HSE06 ΔSCF on r2SCAN+rVV10 geometries run on bare monoclinic ZrO2(-111), surface Zr atom (bonded to 6 O and H; 0.9 Å below the adsorbate-free surface's top heavy atom) beside intact adsorbed SiH2Cl2, coverage 0.75 per nm² (remark: its lab check passed, but had no case like this; at best metastable, as a reacted form is lower; less sure for a transition metal in a compound) finished: Zr 3d5/2 chemical shift referenced to the substrate's own Zr 3d5/2 line = -0.03 eV
r2SCAN ΔSCF on r2SCAN+rVV10 geometries run on β-Si3N4 (0001) with surface densities of 6.0 nm⁻² for OH and 6.0 nm⁻² for NH, Zr atom (in C8H25N4Zr; bonded to 4 N, and to O of the surface) of reacted Zr(NMe2)4 (turned into C8H25N4Zr (with H from the slab, on O)), adsorbed at an areal density of 0.67/nm² (remark: not checked against measurements; the surface is metastable, as it has a lower form; other products may be lower; less sure for a transition metal in a compound) finished: ΔBE(Zr 3d5/2) relative to Zr bonded to 4 N in gas-phase Zr(NMe2)4 = 1.11 eV, initial-state part of the Zr 3d5/2 shift (relative to Zr bonded to 4 N in gaseous Zr(NMe2)4) = 1.91 eV, final-state (screening) part of the Zr 3d5/2 shift (relative to Zr bonded to 4 N in gaseous Zr(NMe2)4) = -0.80 eV
r2SCAN ΔSCF on r2SCAN+rVV10 geometries run on bare (-111) surface of monoclinic HfO2, Zr atom (in Cl3Zr; bonded to 3 Cl, and to 2 O of the surface) of the adsorbed product of the step ZrCl4 → ZrCl3* + Cl*, adsorbed at an areal density of 0.76/nm² (remark: not checked against measurements; the product may have lower forms; less sure for a transition metal in a compound) finished: Zr 3d5/2 core-level shift with respect to Zr bound to 4 Cl atoms in gaseous ZrCl4 = -1.76 eV, initial-state component of the Zr 3d5/2 binding energy shift with respect to Zr coordinated by 4 Cl atoms in gaseous ZrCl4 = -0.55 eV, Zr 3d5/2 final-state shift (screening part only) vs. Zr bonded to 4 Cl in ZrCl4(g) = -1.21 eV
PBEsol ΔSCF on r2SCAN+rVV10 geometries run on H-terminated Si0.5Ge0.5(100)-(2×1) (one H per dimer atom), Zr atom (in C9H17N2Zr; bonded to 2 N and 5 C, and to Si of the surface) of the adsorbed product of the step Si-H* + ZrCp(NMe2)3 → Si-Zr(C5H5)(NMe2)2* + HNMe2, adsorbed at an areal density of 0.82/nm² (remark: not checked against measurements; one random arrangement of the alloy; the product may have lower forms; less sure for a transition metal in a compound) finished: ΔE_B(Zr 3d5/2) referenced to Zr bonded to 3 N and 5 C in gas-phase CpZr(NMe2)3 = -0.28 eV